Simulation summary

formula  symmetry  theory  remark  mixing energy relative to Ba$_{3}$ScTi$_{2}$O$_{9}$ and Ca$_{3}$ScTi$_{2}$O$_{9}$ in the P$\bar{3}$m1 structure [meV atom⁻¹]
Ba2CaScTi2O9  P-3m1  PBEsol  doubtful: the cell and its end members may not have kept one structure  5.137